orthorhombic K2ZrH6 in Ama2, #40 by r2SCAN -> electron DOS effective mass 4.2 mₑ, effective density of states in the conduction band at 300 K 2.1e+20 cm^-3, energy of the next conduction band above the lowest one 0.00 eV, mh* 1.8 mₑ, hole density-of-states effective mass 2.0 mₑ, valence-band effective DOS at 300 K 7.3e+19 cm^-3
Al(OH)2Br·2H2O in C2/c by r²SCAN+rVV10 -> electron DOS effective mass 0.44 mₑ, effective density of states in the conduction band at 300 K 7.3e+18 cm^-3, energy of the next conduction band above the lowest one 2.31 eV, mh* 15 mₑ, hole density-of-states effective mass 15 mₑ, valence-band effective DOS at 300 K 1.4e+21 cm^-3
C14H14Cl2CuN2O in P21 by r²SCAN+rVV10 -> electron DOS effective mass 12 mₑ, effective density of states in the conduction band at 300 K 9.8e+20 cm^-3, E(next same-spin CB) − E(lowest CB) 1.03 eV, hole density-of-states effective mass 15 mₑ, valence-band effective DOS at 300 K 1.4e+21 cm^-3, energy separation to the next valence band of the same spin 0.10 eV
tetragonal Cu2GaAlSe4 in I-4, #82 by r2SCAN -> electron DOS effective mass 0.13 mₑ, effective density of states in the conduction band at 300 K 1.2e+18 cm^-3, energy of the next conduction band above the lowest one 1.08 eV, mh* 0.81 mₑ, hole density-of-states effective mass 0.91 mₑ, valence-band effective DOS at 300 K 2.2e+19 cm^-3